We ran r²SCAN+rVV10 on an I atom (bonded to 3 Cu of the surface) of adsorbed atomic I on bare Cu(111) (coverage 1.14 per nm²) and found that its iodine–copper bond distance to the surface is 2.65 Å and its perpendicular height above the outermost heavy atom of the adsorbate-free substrate is 2.2 Å.